{"formula": "Co", "sg": "P63/mmc", "case": "in shear on (11-22) along [11-2-3], other stresses relaxed", "xc": "DFT-PBEsol", "distance between the Co-Co neighbours that the load stretches most (at 11.2% shear strain) [Å]": 2.638, "distance between the Co-Co neighbours that the load stretches most (at 12.2% shear strain) [Å]": 2.661, "distance between the Co-Co neighbours that the load stretches most (at 14% shear strain) [Å]": 2.702}